First-principles data

K8NbMo7O24 (Pm-3m) | r²SCAN | cell volume per atom 12.1 A^3/atom